Simulation summary

compound & space group & system & method & theoretical E_gap [eV] \\
\hline
BaAuO2 & P63/mmc & +3.38% shear strain between [0001] and [11-20] & DFT (r2SCAN) & 0.00 \\
LuRu & Pm-3m & - & OFR2 & 0.00 \\
InAl₄P₄N & R3m & - & HISS & 0.87 \\
SnSi₃ & Cmcm & using the GeSi₃ cell parameters & hybrid DFT (HSE06) & 0.63 \\